r2SCAN gives Li2ScTiS4 (P2/m) a theoretical electronic band gap of 0.00 eV. r2SCAN predicts that La6Mg5Sb (Cmmm) has an absorptive part of the interband relative permittivity at 0.5 eV of 43, an absorptive part of the interband relative permittivity at 0.75 eV of 37, an absorptive part of the interband relative permittivity at 1 eV of 37, an absorptive part of the interband relative permittivity at 1.25 eV of 38, an absorptive part of the interband relative permittivity at 1.5 eV of 30 and an absorptive part of the interband relative permittivity at 2 eV of 18. r²SCAN+rVV10 gives C14H20Cl4N2O4U (P-1) a 11 component of the elastic stiffness tensor in Voigt notation of 25.6 GPa, a 12 component of the elastic stiffness tensor in Voigt notation of 13.9 GPa, a 13 component of the elastic stiffness tensor in Voigt notation of 10.7 GPa, a 22 component of the elastic stiffness tensor in Voigt notation of 21.7 GPa, a 23 component of the elastic stiffness tensor in Voigt notation of 11.5 GPa and a 33 component of the elastic stiffness tensor in Voigt notation of 22.9 GPa. r2SCAN gives Cr4ZnGeC2 (P-6m2) a lightness (L*) of 75, a CIELAB red-green coordinate a* of 3, a CIELAB b* of 2 and a chroma in the CIE L*a*b* colour space of 4. HSE06 gives RbKCaCl4 (I4mm) a theoretical electronic band gap of 6.21 eV. r²SCAN+rVV10 gives La6Si2SbTe3 (C2/m) a N(EF) of 0.24 per eV per atom. r²SCAN+U predicts that Cu2MnO4 (Fdd2) has a theoretical minimum direct band gap of 0.79 eV. r2SCAN predicts that Li3TbAs2 (P-3m1) has a n(Tb 5d) per atom summed over filled states of 2.0, a n(As 4s) per atom summed over filled states of 1.6, a centroid of the occupied As 4s PDOS (E_VBM = 0) of -10.51 eV, a n(As 4p) per atom summed over filled states of 4.5 and a centroid of the occupied As 4p PDOS (E_VBM = 0) of -2.44 eV. r²SCAN+rVV10 shifted to the HSE06 gap predicts that ZnInGaTe4 (I-4) has a theoretical optical absorption onset relative to Eg of 0.08 eV, a direct-transition absorption onset at α = 10 × 10⁴ cm⁻¹ of 2.54 eV, a linear absorption coefficient (direct transitions, 589 nm) of 2.1 per μm and an ideal solar cell efficiency η (thickness L = 0.5 μm, direct absorption) of 23.1 %. r²SCAN+SOC predicts that CsMoF7 (Pa-3) has a magnitude of the valence-band spin splitting of 0.00 meV, a valence-band spin-splitting coefficient α of 0.00 eV Å, a spin splitting ΔCB of 0.00 meV and a spin-splitting strength α in the conduction band of 0.00 eV Å. r²SCAN+rVV10 gives KPb2InBr6 (R3) a cell volume per atom of 37.1 Å3/atom. r2SCAN gives YIrIn4 (Cmcm) a cell volume per atom of 22.9 Å3/atom.